Q: What does r²SCAN give for Y<sub>3</sub>NiAl<sub>2</sub> [Pnma]?
A: The volume is 23.7 Å³ per atom.